MEAM (force field) predicts that MoPt5 (space group P-62m) has a lowest Γ-point phonon frequency excluding acoustic modes (imaginary reported as negative) of 73.60 cm^-1.
rVV10 gives AsSeCl (space group C2/m) an enthalpy of formation of -0.47 eV per atom.
MGGAC predicts that a two-dimensional structure of ZrS<sub>2</sub>Br<sub>2</sub> (space group P-1) (1 layer) has a VBM depth below vacuum of 6.79 eV.
HSE06 predicts that Mg2Ge3O8 (space group P63mc) has an enthalpy of formation of -2.05 eV per atom.
HSE06 predicts that a neutral As-on-Au antisite in CaAuAs (space group P63mc) (24-atom cell, from the pure elements) (remark: doubtful: it includes the strain energy of another functional's geometry) has a defect formation energy of 1.69 eV.
PBEsol gives tin replacing platinum (site 3 of 3) in tetragonal Pt<sub>3</sub>Al (space group P4/mbm) (1 in 24) (remark: doubtful: a label or description may not fit the structure that was computed) an energy of substitution of -0.25 eV.
r²SCAN+rVV10 gives MgFe<sub>2</sub> (space group P6<sub>3</sub>/mmc) an enthalpy of formation of 0.17 eV per atom.
r²SCAN gives a (110)-oriented surface of cubic barium calcium tungstate (8.9 Å film) a conduction band minimum below the vacuum level of 2.61 eV.
r²SCAN predicts that La<sub>2</sub>Zn<sub>6</sub>Ge<sub>3</sub> (space group P-62m) has a density of states within about 0.4 eV of the Fermi energy of 0.150 states/eV per atom.
PBEsol gives CoNi<sub>3</sub>B<sub>4</sub> (space group Pm) an enthalpy of formation of -0.34 eV per atom.
vdW-DF-C09 predicts that a (10-10)-oriented surface of CaPtAl (space group P-62m) (17.8 Å film) has a work function Φ of 2.15 eV.
LDA predicts that a (100)-oriented surface of AgCuTl<sub>2</sub>Cl<sub>6</sub> (space group I4/mmm) (10.3 Å film) has a density of states within about 0.2 eV of the Fermi energy of 0.160 states/eV per atom.
HSE06 predicts that silver replacing cadmium in ordered Cd<sub>0.25</sub>Hg<sub>0.75</sub>S<sub>0.25</sub>Te<sub>0.75</sub> (space group Amm2) (1 in 4) has a calculated maximum gap around the Fermi energy of 0.219 eV and a calculated occupied-unoccupied gap of 0.000 eV.
RS-DDH gives a neutral aluminum vacancy defect (site 3 of 4) in ordered In<sub>0.25</sub>Ga<sub>0.25</sub>Al<sub>0.5</sub>N (space group Pm) (32-atom cell) (remark: doubtful: the cell, or its vacuum, may be too small for this result) a calculated maximum gap around the Fermi energy of 1.802 eV, a calculated occupied-unoccupied gap of 1.802 eV, a net spin magnetization integrated over the cell of 1 μB and a largest local spin magnetic moment μ<sub>spin</sub> of 0.612 μB.
r²SCAN gives Ca<sub>2</sub>ZnNAs (space group P4/mmm) an a-axis lattice constant of 4.868 Å and a c lattice constant of 3.900 Å.
optPBE-vdW predicts that neutral palladium on the gold site in Pd<sub>2</sub>AuSn (space group P4/mmm) (32-atom cell) has a density of states within about 0.4 eV of the Fermi energy of 0.501 states/eV per atom.
optB88-vdW predicts that antimony replacing tungsten (site 1 of 3) in ordered W<sub>0.75</sub>Mo<sub>0.25</sub>S<sub>1.25</sub>Te<sub>0.75</sub> (space group P3m1) (1 in 9) has a calculated occupied-unoccupied gap of 0.000 eV.
PBEsol gives a (100)-oriented surface of InGa<sub>2</sub>As<sub>2</sub>Sb (space group Imm2) (4.2 Å film) a calculated minimum direct energy gap of 1.361 eV.
r²SCAN gives Sc<sub>5</sub>Si<sub>2</sub>Te<sub>2</sub> (space group Cmce) a density of states within about 0.4 eV of the Fermi energy of 0.800 states/eV per atom.
r²SCAN+rVV10 predicts that the neutral lithium interstitial in Ge<sub>5</sub>Si<sub>2</sub>C (space group Cm) (32-atom cell) has a density of states within about 0.4 eV of the Fermi energy of 0.101 states/eV per atom.
HSE06 gives BiCs2I6In (space group R-3, no. 148) a volume of 50.3 A^3/atom.
HSE06 predicts that Sb substituting for Nb in Ag3NbS2Se2 (space group Cmm2) (1 in 4) has a calculated maximum gap around the Fermi energy of 2.147 eV and a calculated occupied-unoccupied gap of 2.147 eV.
optB86b-vdW gives phosphorus replacing selenium in NaCl-type tin selenide (1 in 16) (remark: doubtful: it includes the strain energy of another functional's geometry) an energy of substitution of 1.06 eV.
LDA gives a (100)-oriented surface of Sc<sub>2</sub>MnRh<sub>3</sub> (space group Cmmm) (4.4 Å film) a calculated band gap of 0.00 eV.
HSEsol gives Ta4Co7IrAl4 (space group Fd-3m) (far pair) (remark: doubtful: it includes the strain energy of another functional's geometry) a pair binding energy (negative = bound) of -0.051 eV.
BEEF-vdW predicts that La2Pd4BiSb3 (space group P-4m2) has a density of states within about 0.4 eV of the Fermi energy of 0.460 states/eV per atom.
LDA predicts that a neutral nitrogen vacancy defect (site 6 of 6) in ordered Sc<sub>0.75</sub>Al<sub>0.25</sub>N (space group P2/m) (32-atom cell, from the pure elements) (remark: doubtful: it includes the strain energy of another functional's geometry) has a defect formation energy of 4.52 eV.
vdW-DF3-opt2 gives a (101)-oriented surface of MoGeSi (space group P4/nmm) (12.4 Å film) (remark: doubtful: it includes the strain energy of another functional's geometry) a surface formation energy of 2.24 J/m^2.
PET-OMat-S (machine-learned potential) predicts that Ca<sub>2</sub>MnN<sub>3</sub> (space group P-1) has a volume of 13.5 A^3/atom.
SevenNet-0 (machine-learned potential) predicts that the neutral fluorine self-interstitial in SrY<sub>2</sub>F<sub>8</sub> (space group P4/mmm) (33-atom cell, from the pure elements) has a defect formation energy of -0.58 eV.
SCAN gives a (10-10)-oriented surface of LiRhS<sub>2</sub> (space group P-3m1) (6.2 Å film) (remark: doubtful: it includes the strain energy of another functional's geometry) a surface formation energy of 0.98 J/m^2.
HSE06 gives a (11-20)-oriented surface of ordered ScSe<sub>0.5</sub>S<sub>0.5</sub> (space group P6<sub>3</sub>/mmc) (5.5 Å film) (remark: doubtful: it includes the strain energy of another functional's geometry) a surface formation energy of 1.00 J/m^2.